Simulation summary

When a Zn atom (bonded to 4 O; 2.97 Å from the defect) at interstitial H (charge +1; as a hydroxyl; nearest metals Ga at 2.6 Å, In at 2.8 Å, Ga at 2.9 Å, Zn at 3.0 Å and Zn at 3.4 Å) in amorphous InGaZnO4 of low density (4.75 g/cm³) is calculated with DFT-r2SCAN (remark: such values missed their lab check; a learned potential made the glass), the zinc-67 quadrupolar coupling C_Q is 32.3 MHz and the η (EFG) is 0.68.